Simulation summary

gaseous Hf(MeCp)2Me (name: methylbis(methylcyclopentadienyl)hafnium) was studied in binary-encounter-Bethe (BEB) theory on Hartree-Fock orbitals with an ωB97M-V threshold (remark: not checked against measurements; Hartree-Fock's electronic state may differ from DFT's), where its total electron-impact ionization cross section at 50 eV equals 33.4 Å², its total electron-impact ionization cross section at 70 eV equals 35.0 Å², its total electron-impact ionization cross section at 100 eV equals 33.8 Å², its total electron-impact ionization cross section at 200 eV equals 26.5 Å², its total electron-impact ionization cross section at 500 eV equals 15.4 Å² and its total electron-impact ionization cross section at 1000 eV equals 9.31 Å².